Simulation summary

* Ni<sub>2</sub>In<sub>3</sub> in P-3m1, biaxial ε<sub>∥</sub> = -1%, (0001) plane: LDA calculated bandgap energy 0.00 eV